Simulation summary

We ran hybrid DFT (HSE06) on a C dangling bond with three Si neighbors and an added Cl atom near the 4H-SiC(0001)/Al<sub>2</sub>O<sub>3</sub> interface (depth 1.1 Å in the 4H-SiC, Al<sub>2</sub>O<sub>3</sub> on C-face (000-1), interface 2) (remark: one site in one model; the passivant doesn't stay bonded at the defect; the defect moves or rebonds away from this site; its depth differs with its charge; this method missed its lab check) and found that its isotropic C-13 hyperfine coupling of the atom with the most spin (charge state -1) is 92.9 MHz.

When extra C atom at an interstitial site near the amorphous HfO<sub>2</sub>/amorphous InGaZn<sub>4</sub>O<sub>7</sub> interface (1.1 Å into the amorphous InGaZn4O7 from interface 2, bonded to 3 O at charge +4, bonded to 1 In + 2 O at charge 0) is calculated with hybrid DFT (HSE06) (remark: one site in one model; its depth differs with its charge; this method missed its lab check), the isotropic C-13 hyperfine coupling of the atom with the most spin (charge state +3) is 444.0 MHz.

When a Si vacancy near the interface of SiO2 on 4H-SiC(11-20) (6.8 Å into the 4H-SiC from interface 1, at a site bonded to 4 C) is calculated with hybrid DFT (HSE06) (remark: one site in one model; the defect moves or rebonds away from this site; this method missed its lab check), the isotropic C-13 hyperfine coupling of the atom with the most spin (charge state +1) is 115.0 MHz.